When TaSbO₄ [Pna2₁, No. 33] is calculated with DFT-r2SCAN, the theoretical density is 7.49 g/cm3, the energy above the convex hull of competing phases is -35 meV per atom and the energy of cohesion is 6.07 eV atom⁻¹. In the lab, it shows a density of 7.53 g/cm³ (stibiotantalite, calculated from X-ray cell).

We ran DFT-HSE06 on LaScSe₃ [Pnma, No. 62] and found that its calculated band gap Eg is 2.2 eV.